Computed values

ordered Ga0.5Al0.5N in P4/mmm
functional: SCAN
calculated direct gap E_g,dir: 2.663 eV

ordered Ta0.375Nb0.625P in P3m1
functional: PBEsol
formation energy per atom: -1.06 eV atom⁻¹

Y2PTe2S in P-3m1
functional: r2SCAN
volume: 24.7 A^3/atom

InS in P63/mmc
functional: r²SCAN+D3(BJ)
formation energy per atom: -0.76 eV atom⁻¹
experimental value: InS (Pnnm): formation enthalpy -138.1 kJ/mol (298.15 K)